Calculated properties

| compound | space group | theory | result |
|---|---|---|---|
| Nb$_3$S$_3$SeTe$_2$ | Cm | TASK | density of states within about 0.2 eV of the Fermi level 0.796 states/eV per atom |
| YZrSb | P4/nmm | PET-MAD-S 1.6 (machine-learned potential) | volume 25.6 Å³ per atom |
| Fe$_2$AlSi | Fm$\bar{3}$m | r²SCAN | volume 10.7 Å³ per atom |
| AgTl$_4$AlSe$_8$ | P$\bar{4}$2m | optB88-vdW | formation energy -0.29 eV per atom |